First-principles data

crystal & symmetry & functional & gap slope with pressure [meV/GPa] & theoretical gap slope with log volume [eV] & theoretical least direct gap slope with log volume [eV] & log moment slope with log volume & hydrostatic bulk modulus [GPa] \\
\hline
Sr2CuWO6 & I4/m & r2SCAN & -21.7 & 3.02 & 2.96 & 0.06 & 139 \\
La$_2$MgFeO$_6$ & C2/m & r2SCAN+U & -5.5 & 0.82 & 0.54 & 0.24 & 149 \\